DFT results

* trigonal Mg<sub>2</sub>O(OH)<sub>2</sub> (space group P-3m1, #164): HSE theoretical E<sub>g</sub>^dir 5.82 eV
* monoclinic Na<sub>2</sub>Al<sub>2</sub>TeS<sub>3</sub> (space group C2, #5): HSE theoretical E<sub>g</sub>^dir 4.11 eV